r2SCAN gives Cd₄Bi₆O₁₃ in Amm2 (in the Ca₄Bi₆O₁₃ lattice) (remark: without LO-TO splitting) an ω_max(Γ) of 675 cm⁻¹. PET-OMat-S (machine-learned potential) predicts that Ti2WRu in Fm-3m (remark: without LO-TO splitting) has an ω_max(Γ) of 264 cm⁻¹. PBEsol predicts that Ag₄SnSb in P4/mmm (under biaxial strain of +0.5% in the (110) plane) (remark: without LO-TO splitting) has an ω_max(Γ) of 145 cm⁻¹. PBEsol predicts that RbAgHfF₆ in P312 (remark: without LO-TO splitting) has an ω_max(Γ) of 566 cm⁻¹. r2SCAN gives ZnIn₂SiN₄ in I4̄2m (remark: without LO-TO splitting) an ω_max(Γ) of 782 cm⁻¹. r2SCAN predicts that V2Fe3Al in P4/mmm (remark: without LO-TO splitting) has an ω_max(Γ) of 400 cm⁻¹. r2SCAN gives HgN₂ in C2/m (remark: without LO-TO splitting) an ω_max(Γ) of 2479 cm⁻¹. r2SCAN gives TiMoCu in P4/nmm (remark: without LO-TO splitting) an ω_max(Γ) of 293 cm⁻¹. PBEsol gives Rh2CdHg3 in Cmmm (+1.5% uniaxial strain along [010]) (remark: without LO-TO splitting) an ω_max(Γ) of 167 cm⁻¹. r2SCAN predicts that Rb₂LuAgCl₆ in Fm3̄m (remark: without LO-TO splitting) has an ω_max(Γ) of 310 cm⁻¹. SevenNet-l3i5 (machine-learned potential) predicts that ordered In₀.₅Ga₀.₅VO₄ in C2/m (remark: without LO-TO splitting) has an ω_max(Γ) of 898 cm⁻¹. r2SCAN gives InGa2AlP4 in Pmm2 (remark: without LO-TO splitting) an ω_max(Γ) of 446 cm⁻¹. PBEsol gives stannite Cu₂CdSnS₄ (pressurized to 6 GPa) (remark: without LO-TO splitting) an ω_max(Γ) of 374 cm⁻¹. PET-MAD-S 1.6 (machine-learned potential) predicts that rock-salt ScS in Fm-3m (-1.5% uniaxial strain along [001]) (remark: without LO-TO splitting) has an ω_max(Γ) of 356 cm⁻¹. r2SCAN predicts that NaSiH in P2₁/m (remark: without LO-TO splitting) has an ω_max(Γ) of 1881 cm⁻¹. PET-OMAD-S (machine-learned potential) gives ZrPd₂Sn in P6₃/mmc (remark: without LO-TO splitting) an ω_max(Γ) of 202 cm⁻¹. r2SCAN predicts that Al₄AuCu in I422 (remark: without LO-TO splitting) has an ω_max(Γ) of 308 cm⁻¹. SevenNet-l3i5 (machine-learned potential) predicts that NbWMo₄ in Cmmm (remark: without LO-TO splitting) has an ω_max(Γ) of 214 cm⁻¹. HSE06 gives Heusler MnCo₂Sn (under uniaxial strain of -1.5% in the [110] direction) (remark: doubtful; without LO-TO splitting) an ω_max(Γ) of 236 cm⁻¹. r2SCAN predicts that Nb₇Au in P4/mmm (pressurized to 16 GPa) (remark: without LO-TO splitting) has an ω_max(Γ) of 271 cm⁻¹. r2SCAN predicts that LaLuCu₂O₂Se₂ in P4mm ((100) in-plane biaxial strain of +2%, no out-of-plane cell relaxation) (remark: without LO-TO splitting) has an ω_max(Γ) of 480 cm⁻¹. PET-MAD-S 1.6+D3(BJ) (machine-learned potential) gives MgCu₂SiSeTe₃ in Cm (remark: without LO-TO splitting) an ω_max(Γ) of 374 cm⁻¹. r2SCAN gives orthorhombic CsPbBr₃ in Pnma (under uniaxial strain of +1.2% in the [100] direction) (remark: without LO-TO splitting) an ω_max(Γ) of 148 cm⁻¹. r2SCAN gives Ru₃Al₂Si in P4/mmm (remark: without LO-TO splitting) an ω_max(Γ) of 370 cm⁻¹.